DFT results

| Crystal | Space group | System | Theory | Calculated electronic band gap [eV] | measured |
|---|---|---|---|---|---|
| Ti3WAl2C2 (11-20) surface | P3m1, no. 156 | film 6.0 angstroms in thickness | HSE03 | 0.0 | - |
| Co4AgAl5 (110) surface | P4/mmm, no. 123 | film 8.0 angstroms in thickness | DFT-HSE06 | 0.0 | - |
| Sc2BiS | C2/m, no. 12 | - | DFT-PBEsol | 0.0 | - |
| Nb8Rh (110) surface | I4/mmm, no. 139 | film 6.8 angstroms in thickness | DFT-r2SCAN | 0.0 | - |
| Sr3Zn3Si2Ge | R32, no. 155 | - | DFT-HSE06 | 0.0 | - |
| V5Ir | Cmmm, no. 65 | - | DFT-HSE06 | 0.0 | - |
| NbAuAl | I4mm, no. 107 | - | DFT-HSE06 | 0.0 | - |
| Cd5HgTe6 | C2 | (100) surface, 20.7 Å film | DFT-r2SCAN | 1.2 | - |
| LaPdGaAl (11-20) surface | R3m, no. 160 | film 6.4 angstroms in thickness | DFT-HSE06 | 0.0 | - |
| Pd4Cu3Sn2 | C2/m, no. 12 | - | DFT-HSE06 | 0.0 | - |
| MoAs2 (110) surface | C2/m, no. 12 | film 9.1 angstroms in thickness | DFT-HSE06 | 0.0 | bulk MoAs2 (C2/m): band gap 0 eV (a metal, no gap) |
| Hf4AuGeN2 | P-6m2, no. 187 | - | DFT-HSE06 | 0.0 | - |
| SrCO3 (010) surface | P21/m, no. 11 | film 5.1 angstroms in thickness | DFT (LDA) | 3.9 | - |
| Li2CdSb | - | (110)-oriented film, t ≈ 7 Å, outermost Cd atoms replaced with Tl | DFT-r2SCAN | 0.0 | - |
| Ga6In2As7Sb | Cm, no. 8 | - | TASK | 0.9 | - |
| Mo2S3Te | Pmc21 | - | sX-LDA | 1.0 | - |
| Al4InP2Sb3 | Imm2 | - | HSE12s | 1.3 | - |
| NaYTl2Cl6 | R-3 | (11-20) surface, 15.0 Å film | HISS | 5.1 | - |
| LaNi2Ga5 | Immm | - | DFT-r2SCAN | 0.0 | - |
| CsBrF6 (11-20) surface | R-3m, no. 166 | film 14.4 angstroms in thickness | DFT-HSE06 | 4.8 | - |
| PdAuAg4 (100) surface | C2/m, no. 12 | film 17.0 angstroms in thickness | DFT-HSE06 | 0.0 | - |
| Ti3MoFe2 | P4/mmm, no. 123 | - | DFT-PBEsol | 0.0 | - |
| LaAgZn2 | Pnma | (100) surface, 10.5 Å film | HISS | 0.0 | - |
| Cd3Zn2S2Te3 (11-20) surface | R3m, no. 160 | film 6.4 angstroms in thickness | DFT-r2SCAN | 2.1 | - |